DFT results

C15 TaV2 was studied in HSE06, where its lowest optical phonon at the zone centre (negative if imaginary) equals 18.77 cm⁻¹.
ScAgZnSn (space group Pmmm) was studied in r²SCAN, where its calculated band gap equals 0.00 eV.
BaAsO3 (space group Fm-3m) was studied in vdW-DF2, where its shear modulus (Hill average) equals 58.23 GPa, its Young's modulus (Hill average) equals 149.4 GPa, its Poisson's ratio (Hill average) equals 0.283, its longitudinal speed of sound in a polycrystal equals 5.656 km/s and its transverse speed of sound in a polycrystal equals 3.111 km/s.
Within r²SCAN, Nb2V3Al (space group R-3m) is found to have a lattice constant a of 4.906 Å, a lattice constant c of 13.13 Å, a density of 6.653 g/cm³ and a mean distance to the nearest neighbour of 2.622 Å.
KRhSe2 (space group R3m) (+3% biaxial strain in the (0001) plane, other dimensions held) was studied in PBEsol (remark: without LO-TO splitting), where its highest zone-center phonon equals 227 cm⁻¹.
Within PBEsol, YAgSi (space group P63mc) is found to have an elastic constant C33 of 121.8 GPa, an elastic constant C44 of 67.34 GPa, a Drude plasma energy (mean over directions) of 1.933 eV, a Drude plasma energy (in the basal plane) of 2.167 eV, a Drude plasma energy (along c) of 1.349 eV and a resistivity times mean free path, ρλ (mean over directions) of 63.84 10⁻¹⁶ Ω m².
Within HSE06, NbPtAl2 (space group P4/mmm) is found to have a volume of 15.5 Å³ per atom.
CaPdAg4 (space group F-43m) was studied in PBEsol, where its formation energy equals -0.18 eV per atom.
TiSi3Ge4 (space group Pm) was studied in PET-OMat-S (machine-learned potential), where its volume equals 19.8 Å³ per atom.
Within PET-MAD-S 1.6 (machine-learned potential), Ga2Al2As3Sb (space group Fmm2) is found to have a formation energy of -0.44 eV per atom.
Hf4ZnSnO2 (space group P-6m2) was studied in SevenNet-l3i5 (machine-learned potential), where its shear modulus (Hill average) equals 35.35 GPa, its Young's modulus (Hill average) equals 97.00 GPa, its elastic constant C11 equals 187.1 GPa, its elastic constant C12 equals 93.15 GPa, its elastic constant C13 equals 103.1 GPa and its elastic constant C33 equals 164.4 GPa.
Within optB86b-vdW, LaYPt2 (space group Amm2) (remark: doubtful: it includes the strain energy of another functional's geometry) is found to have a formation energy of -1.22 eV per atom.